First-principles data

| crystal | space group | system | method | FWHM at 300 K of the luminescence from hole capture by a centre of charge -1 [eV] |
|---|---|---|---|---|
| Sr3ZnPtO6 | R-3c | platinum antisite on the zinc site (PtZn) | r2SCAN with HSE06 band edges | 0.72 |